DFT results

We ran r2SCAN+D3(BJ) on MgZnGe2O6 (C2/c) (remark: doubtful: it includes the strain energy of another functional's geometry) and found that its mixing energy relative to MgGeO3 and ZnGeO3 in the C2/c structure is -2.398 meV per atom.